First-principles data

formula, symmetry, system, method, "closest rhenium–arsenic distance, charge state -1 [Å]", "Δr(Re) from the lattice site, q = -1 [Å]"
luzonite Ga3AlAs4, P-43m, "Re dopant on a Ga site, ordered phase of the alloy", r2SCAN, 2.41, 0.11